First-principles data

1. Cr₃O₈ (No. 2), metal: Li, role: cathode, start: crystal: r2SCAN+U lithium storage capacity with a lower cutoff voltage of 1.5 V 661 mAh/g, ΔV/V0 after Li uptake to a lower cutoff of 1.5 V 1 %